Within r²SCAN+D3(BJ), InNbO4 (F-43m) is found to have an E_f of -2.21 eV atom⁻¹.
tetragonal SnGe2SiTe8 (P-4, tetragonal) was studied in r²SCAN+D3(BJ)-ATM (remark: without LO-TO splitting), where its top zone-centre optical mode equals 369 cm-1.
tetragonal ZnLa2 (P4/mmm, tetragonal) was studied in MACE-MPA-0 (machine-learned potential), where its volume per atom equals 29.9 Å^3/atom.
hexagonal CoNi5 (P-62m, hexagonal) was studied in DFT-PBEsol, where its incompressibility equals 232 GPa.
Within DFT (r2SCAN), rhombohedral Ti2V3Cr (R-3m, rhombohedral) is found to have a crystal density of 5.776 g/cm^3, an average distance from each atom to its closest neighbor of 2.531 angstrom, a cell parameter a of 5.130 angstrom, a c-axis lattice parameter of 11.37 angstrom and an average distance from the Ti site to its 16 nearest neighbors of 2.947 angstrom.
Within hybrid DFT (HSE06), WMoRu (P4/nmm) (on the lattice of NbMoRu) is found to have a mean density of states in a window of roughly ±0.2 eV centred on EF of 0.422 states/eV per atom.
triclinic AgInSnTe3Se (P1, triclinic) was studied in DFT-PBEsol, where its volume per atom equals 31.7 Å^3/atom.
Ca2PtSe (R-3m) was studied in DFT-PBEsol (remark: without LO-TO splitting), where its top zone-centre optical mode equals 252 cm-1.
rhombohedral Y2InAlS6 (R3, rhombohedral) was studied in DFT (r2SCAN), where its calculated bandgap energy equals 2.41 eV.
Within DFT-PBEsol, monoclinic aluminum niobate (biaxial ε∥ = +1%, (001) plane) is found to have a static εr of 13.8. In the lab, unstrained AlNbO4 (C2/m) shows a static permittivity of 12 (ceramic, at microwave frequency).
Ag2CaPbBr6 (R3) (on the lattice of Na2CaPbBr6) was studied in DFT-PBEsol, where its calculated minimum direct energy gap equals 2.250 eV.
Within DFT-PBEsol, VCu (Pm-3m) is found to have a volume per atom of 12.4 Å^3/atom.
Ba2ZrGeO6 (Fm-3m) was studied in PET-MAD-S 1.6 (machine-learned potential), where its Tr(κL)/3 at 300 K equals 11.16 W m-1 K-1, its 300 K lattice thermal conductivity (LTC) transverse to the c axis equals 11.31 W m-1 K-1, its lattice thermal conductivity in the c direction at 300 K equals 10.86 W m-1 K-1 and its directionally averaged lattice thermal conductivity at 300 K without isotope scattering equals 11.32 W m-1 K-1.
Within DFT (r2SCAN), V3Ru (Immm) is found to have a lowest optical phonon frequency at Γ (imaginary shown as negative) of 194.5 cm-1.
tetragonal V2MoAl (P42/mmc, tetragonal) was studied in hybrid DFT (HSE06), where its volume per atom equals 14.0 Å^3/atom.
Within hybrid DFT (HSE06), AlIn3O4F4 (P3m1) is found to have a mh* (harmonic average over directions) of 3.892 m0, a G_VRH of 39.17 GPa, a Young's modulus (Voigt–Reuss–Hill average) of 106.2 GPa, an ω_max(Γ) of the simulation cell of 688.4 cm-1, a ν_VRH of 0.356 and a polycrystalline longitudinal sound velocity of 5.953 km s⁻¹.
Ti3C2N (I4/mmm) was studied in DFT (LDA), where its mean density of states in a window of roughly ±0.2 eV centred on EF equals 0.260 states/eV per atom.
tetragonal TiNb5Fe4Pd2 (I4/mmm, tetragonal) was studied in hybrid DFT (HSE06), where its volume per atom equals 14.4 Å^3/atom.
cubic zinc sulfide ([110], [001] shear strain component = +4.5%) was studied in DFT (r2SCAN), where its E_strained − E_unstrained equals 6.191 meV per atom and its shear stress σs equals 2.252 GPa.
Within r²SCAN+D3(BJ)-ATM, orthorhombic ordered Ga0.75Al0.25Sb (Amm2, orthorhombic) is found to have an E_f of -0.22 eV atom⁻¹.
Within TASK, Rb2KRhF6 (Fm-3m) is found to have a calculated bandgap energy of 2.92 eV.
Within DFT-PBEsol, CuAl3P2Se2 (P-4m2) (-1% biaxial strain in the (001) plane) is found to have a volume per atom of 20.7 Å^3/atom.
W3Ag (Cmmm) was studied in DFT (LDA), where its mean density of states in a window of roughly ±0.2 eV centred on EF equals 0.588 states/eV per atom and its average band velocity magnitude at EF equals 5.721 10⁵ m/s.
NaIn3P2Te2 (P-4m2) was studied in PET-OMAD-S (machine-learned potential), where its lowest optical phonon frequency at Γ (imaginary shown as negative) equals 23.77 cm-1.